| Formula | Space group | Case | Theory | Remark | Result |
|---|---|---|---|---|---|
| MgLa3Al | Cmcm | - | BLYP | doubtful: it includes the strain energy of another functional's geometry | energy of formation -0.18 eV per atom |
| AlInCu₂SSe₃ | No. 1 | neutral Cu_Al, pure-element reservoirs, 40-atom supercell | r²SCAN | - | defect formation energy 2.31 eV |